First-principles data

1. orthorhombic HfSi2(010) on cubic CdTe(110): r²SCAN+rVV10 (remark: this method failed a lab check: work of separation) ideal work of separation 1.18 J m⁻²